First-principles data

- Mg3V2Al18 (space group Fd-3m), (111) surface, ending in 3 Al over Mg3V and, on the other side, ending in Mg over 3 Al: DFT-r2SCAN averaged surface energy E_surf 1.17 J m⁻², mean tensile surface stress τ (in-plane average) 2.1 N/m
- La2Mn3Cu9P7 (space group No. 174), (10-10) surface, terminated by Cu over P and, on the other side, terminated by MnP over Mn: DFT-r2SCAN averaged surface energy E_surf 1.12 J m⁻², mean tensile surface stress τ (in-plane average) 0.7 N/m
- AuGa5Te8 (space group C2), (001) surface, ending in half a plane of GaTe2 over Te and 2 Ga and, on the other side, ending in half a plane of GaTe2 over Te and AuGa: r2SCAN+rVV10 averaged surface energy E_surf 0.54 J m⁻², mean tensile surface stress τ (in-plane average) 0.4 N/m
- B20 FeSi, (111) surface, terminated by a half-occupied layer of Fe over Si and, on the other side, terminated by a half-occupied layer of Fe over 3 Si: DFT-r2SCAN averaged surface energy E_surf 2.28 J m⁻², mean tensile surface stress τ (in-plane average) 1.4 N/m
- NaCaAlF6 (space group P321), (10-10) surface, ending in F over F, F and Na and, on the other side, ending in F over F, F and NaCaAl: DFT-r2SCAN averaged surface energy E_surf 0.76 J m⁻², energy of occupied surface states above the valence band maximum 1.42 eV, mean tensile surface stress τ (in-plane average) 0.2 N/m
- Cu3GaAl2Se6 (space group No. 5), (11-2) surface, terminated by 3 Cu over 3 Se, 3 Cu, 3 Se and Ga2Al and, on the other side, terminated by 3 Se over 3 Al, 3 Se and Ga2Al: DFT-r2SCAN averaged surface energy E_surf 0.49 J m⁻², mean tensile surface stress τ (in-plane average) 0.0 N/m
- orthorhombic perovskite SrRuO3, (010) surface, terminated by SrO over O and, on the other side, terminated by O over Ru: DFT-r2SCAN averaged surface energy E_surf 1.34 J m⁻², mean tensile surface stress τ (in-plane average) 2.3 N/m
- MoN (space group No. 194), (10-11) surface, terminated by Mo over Mo and N and, on the other side, terminated by Mo over N, N, Mo and N: DFT-r2SCAN averaged surface energy E_surf 2.16 J m⁻², mean tensile surface stress τ (in-plane average) 4.6 N/m